Calculations on BaIn2Ge2 (Pnma) with DFT (r2SCAN) yield a ρ of 5.98 g/cm³, an energy relative to the most stable decomposition products of 8 meV per atom, a cohesive energy per atom of 3.36 eV per atom and a DOS at E_F of 0.09 per eV per atom.
Calculations on CaIBr (P3m1) with DFT (PBE) yield a ρ of 3.23 g/cm³, an energy relative to the most stable decomposition products of 5 meV per atom and a cohesive energy per atom of 3.39 eV per atom.
Calculations on HfIr2 (P63/mmc) with DFT (r2SCAN) yield a ρ of 18.84 g/cm³, a cohesive energy per atom of 7.60 eV per atom and a DOS at E_F of 1.351 per eV per atom.
With DFT (r2SCAN), we obtain for zirconium diantimonide (Pnma) a ρ of 7.63 g/cm³, an energy relative to the most stable decomposition products of 7 meV per atom, a cohesive energy per atom of 4.22 eV per atom and a DOS at E_F of 0.18 per eV per atom.